First-principles data

| Formula | Case | Theory | Number of hydrogen bonds accepted from the outer waters |
|---|---|---|---|
| aqueous [VO(C4H4O6)(OH)(H2O)2] | octahedral, singlet, ligand bound by 1 alcohol O and 1 carboxyl O, protonated at alcohol O and carboxyl O; ligand, in any protonation state: L-tartrate | B3LYP-D4/C-PCM with 12 explicit outer waters | 5 |